Simulation summary

compound, space group, functional, result
Na2VSiO7C, "P2_1/m, No. 11", r²SCAN+U, m*_DOS (electrons) 7.5 m₀; effective density of states at the conduction band edge at 300 K 5.2e+20 per cm³; splitting between the lowest CB and the next like-spin CB 0.00 eV; absolute energy difference between the majority- and minority-spin conduction band edges 0.75 eV; effective mass (holes) 5.0 m₀; valence band DOS mass 4.0 m₀
yttrium dititanate, "C2/m, No. 12", r2SCAN, m*_DOS (electrons) 17 m₀; effective density of states at the conduction band edge at 300 K 1.8e+21 per cm³; spacing of the two lowest CBs 0.00 eV; effective mass (holes) 2.3 m₀; valence band DOS mass 2.7 m₀; 300 K effective density of valence-band states NV 1.1e+20 per cm³
C19H13Br2N3O2, "C2/c, No. 15", r²SCAN+rVV10, m*_DOS (electrons) 9.0 m₀; effective density of states at the conduction band edge at 300 K 6.8e+20 per cm³; spacing of the two lowest CBs 0.00 eV; effective mass (holes) 6.1 m₀; valence band DOS mass 7.6 m₀; 300 K effective density of valence-band states NV 5.3e+20 per cm³
MgCd2TeO6, P21/c, r2SCAN, m*_DOS (electrons) 0.27 m₀; effective density of states at the conduction band edge at 300 K 3.5e+18 per cm³; spacing of the two lowest CBs 2.40 eV; effective mass (holes) 2.8 m₀; valence band DOS mass 2.8 m₀; 300 K effective density of valence-band states NV 1.2e+20 per cm³